## bare platinum(111), MoCl5 adsorbed on a full inhibitor layer of bis(dimethylamino)dimethylsilane (bound by SiMe2(NMe2)2 → SiC6H17N2* + ½ H2; 1.2 per nm²), supercell area of 1.67 nm²
rev-vdW-DF2//r2SCAN+rVV10 results
remark: not checked against measurements; its electronic state is in doubt
non-dissociative adsorption energy (negative if bound): -3.04 eV